Computed values

wurtzite GaN, complex of manganese on the gallium site and fluorine on the nitrogen site, charge +1, spin 5/2, about Cs symmetry, nucleus: Ga with 4 N at 1.90 to 1.97 Å, 3.2 Å from the atom with the most spin, mean of 2 alike | r²SCAN on HSE06 geometries (remark: the isotropic part lacks core polarization; in a test radical the isotropic part was over 25% off the all-electron value) | ⁶⁹Ga isotropic hyperfine coupling: 13.3 MHz | b(⁶⁹Ga) (axial hf term, A∥ = a + 2b): 0.74 MHz